Computed values

RbKCdTe2 (I-4m2) by GGA-PBEsol → hole mass (harmonic mean over directions) 0.491 m_e, shear modulus (Hill average) 4.69 GPa, Young's modulus (Hill average) 12.80 GPa, elastic constant C11 27.39 GPa, elastic constant C12 14.25 GPa
MgZn2In2O6 (R3m) by DFT-LDA → hole mass (harmonic mean over directions) 1.464 m_e
ZnCd3S2Te2 (Cm) by GGA-PBEsol (remark: doubtful) → hole mass (harmonic mean over directions) 0.168 m_e
SrCa2MgO4 (Cmmm) by WC → hole mass (harmonic mean over directions) 0.851 m_e
BaB2GeO6 (R-3) by r²SCAN (remark: doubtful) → hole mass (harmonic mean over directions) 2.313 m_e
Al2B4N5P (R3) by r²SCAN → hole mass (harmonic mean over directions) 1.144 m_e, shear modulus (Hill average) 138.1 GPa, Young's modulus (Hill average) 342.3 GPa, elastic constant C11 525.6 GPa, elastic constant C12 139.4 GPa
Ga4SiGeTe2 (I-4) by GLLB-SC → hole mass (harmonic mean over directions) 0.136 m_e
SnGe2SiS8 (P-4) by HISS (remark: doubtful) → hole mass (harmonic mean over directions) 0.705 m_e
SrBaAsCl (R3m) by GGA-PBEsol (remark: doubtful) → hole mass (harmonic mean over directions) 0.670 m_e
SrCa3Mg2Se6 (C2) by r²SCAN → hole mass (harmonic mean over directions) 0.470 m_e, highest zone-centre vibration of the computed cell 263.9 cm⁻¹
NaLiMgS2 (P3m1) by GGA-PBEsol (remark: doubtful) → hole mass (harmonic mean over directions) 1.002 m_e
Ca2CdTeO6 (Fm-3m) by GGA-PBEsol (remark: doubtful) → hole mass (harmonic mean over directions) 1.214 m_e